With r2SCAN, we obtain for Ge3Rh4Si (Pm, #6) a D(E) averaged from about 0.4 eV below to about 0.4 eV above E_F of 0.422 states/eV per atom.
With rVV10, we obtain for Ti substituting for Sn in alpha-SnO (P4/nmm) (1 in 16) a D(E) averaged from about 0.4 eV below to about 0.4 eV above E_F of 0.108 states/eV per atom, a spin polarization ratio near the Fermi energy of -17.12 %, a cell spin magnetic moment of 0.284 μB and a largest on-site spin moment of 0.178 μB.
With r2SCAN+SOC, we obtain for a neutral Ba-on-Ca antisite (next to 12 Al, 3 Ba and 1 Ca) in BaCa3Al8 (R3m) (48-atom cell) a D(E) averaged from about 0.4 eV below to about 0.4 eV above E_F of 0.476 states/eV per atom.
Calculations on A15 Nb3Al (Pm-3n) with r2SCAN+SOC yield a D(E) averaged from about 0.4 eV below to about 0.4 eV above E_F of 1.206 states/eV per atom.
Calculations on a cadmium substitutional on aluminum (Cd_{Al}) (site 1 of 3) in Al5Ru6Ti (C2/m, #12) (1 in 15) with vdW-DF2 yield a D(E) averaged from about 0.4 eV below to about 0.4 eV above E_F of 0.777 states/eV per atom.
Calculations on an indium substitutional on aluminum (In_{Al}) in Al2YZn2 (I4/mmm, #139) (1 in 10) with PBEsol yield a D(E) averaged from about 0.4 eV below to about 0.4 eV above E_F of 0.276 states/eV per atom.
Calculations on Ga3Pt5 (Pbam, #55) with PBEsol yield a D(E) averaged from about 0.4 eV below to about 0.4 eV above E_F of 0.300 states/eV per atom, a Hill shear modulus of 54.46 GPa, a Young's modulus E in the Hill approximation of 150.6 GPa, a Hill-averaged Poisson ratio of 0.383, a longitudinal acoustic velocity (polycrystalline average) of 4.139 km s⁻¹ and an isotropic aggregate V_S of 1.803 km s⁻¹.
With rev-vdW-DF2, we obtain for Bi substituting for Al in Pt3Al (P4/mbm) (1 in 8) a D(E) averaged from about 0.4 eV below to about 0.4 eV above E_F of 0.511 states/eV per atom.
Calculations on a nitrogen substitutional on oxygen (N_{O}) (site 1 of 4) in HfO8TiW2 (Imm2, #44) (12.5% N) with rev-vdW-DF2 yield a D(E) averaged from about 0.4 eV below to about 0.4 eV above E_F of 0.554 states/eV per atom.
Calculations on AlCInSc2 (P4/mmm, #123) with PBEsol yield a D(E) averaged from about 0.4 eV below to about 0.4 eV above E_F of 0.280 states/eV per atom.
Calculations on neutral tungsten on the niobium site (W_{Nb}) (site 1 of 5) in Nb14WZn (P4/mmm, #123) (32-atom cell) with BEEF-vdW yield a D(E) averaged from about 0.4 eV below to about 0.4 eV above E_F of 1.081 states/eV per atom.
Calculations on a neutral gold vacancy (V_{Au}) in Al4AuLa2Pt3 (P-4m2, #115) (40-atom cell) with HSE06 yield a D(E) averaged from about 0.4 eV below to about 0.4 eV above E_F of 0.561 states/eV per atom.
With PBEsol, we obtain for a neutral Al vacancy in CaGa3Al (I4mm) (25-atom cell) a D(E) averaged from about 0.4 eV below to about 0.4 eV above E_F of 0.331 states/eV per atom.
Calculations on a magnesium substitutional on aluminum (Mg_{Al}) in B20 AlPt (25% Mg) with PBEsol yield a D(E) averaged from about 0.4 eV below to about 0.4 eV above E_F of 0.364 states/eV per atom.
Calculations on CoFe14Mn (Cmmm, #65) with PBEsol yield a D(E) averaged from about 0.4 eV below to about 0.4 eV above E_F of 0.987 states/eV per atom, a spin polarization ratio near the Fermi energy of 32.73 % and a largest on-site spin moment of 2.284 μB.
Calculations on a nitrogen substitutional on carbon (N_{C}) (site 2 of 2) in Al3C3Hf4Ti2 (C2/c, #15) (1 in 6) with r2SCAN+SOC yield a D(E) averaged from about 0.4 eV below to about 0.4 eV above E_F of 0.335 states/eV per atom.
Calculations on an iron substitutional on molybdenum (Fe_{Mo}) in Cr3Si-type Mo3Pt (1 in 24) with PBEsol yield a D(E) averaged from about 0.4 eV below to about 0.4 eV above E_F of 0.984 states/eV per atom, a spin polarization ratio near the Fermi energy of -2.82 %, a cell spin magnetic moment of 0.975 μB and a largest on-site spin moment of 1.593 μB.
Calculations on a neutral bismuth vacancy (V_{Bi}) (site 1 of 2) in Ba8Bi5Se (I-4, #82) (28-atom cell) with PBEsol yield a D(E) averaged from about 0.4 eV below to about 0.4 eV above E_F of 0.148 states/eV per atom.
With PBEsol, we obtain for a tungsten substitutional on scandium (W_{Sc}) (site 2 of 2) in BiC2Sc4 (R-3m, #166) (25% W) a D(E) averaged from about 0.4 eV below to about 0.4 eV above E_F of 0.629 states/eV per atom.
Calculations on neutral titanium on the platinum site (Ti_{Pt}) (site 2 of 4) in GePt9Ti2 (P4/mmm, #123) (24-atom cell) with HSE06 yield a D(E) averaged from about 0.4 eV below to about 0.4 eV above E_F of 0.393 states/eV per atom.
With MS1, we obtain for a neutral hydrogen interstitial (H_{i}) in AlCa2Ge4Pt3 (P-4m2, #115) (30-atom cell) a D(E) averaged from about 0.4 eV below to about 0.4 eV above E_F of 0.358 states/eV per atom.
With HSE12s, we obtain for a platinum substitutional on palladium (Pt_{Pd}) in Pd2Sc3Zn7 (C2/m, #12) (1 in 6) a D(E) averaged from about 0.4 eV below to about 0.4 eV above E_F of 0.547 states/eV per atom.
With PBEsol, we obtain for a neutral silicon vacancy (V_{Si}) in Si2Ti2W (P4/mbm, #127) (30-atom cell) a D(E) averaged from about 0.4 eV below to about 0.4 eV above E_F of 0.492 states/eV per atom.
Calculations on HfPd9Zn2 (P4/mmm, #123) with PBEsol yield a D(E) averaged from about 0.4 eV below to about 0.4 eV above E_F of 0.804 states/eV per atom.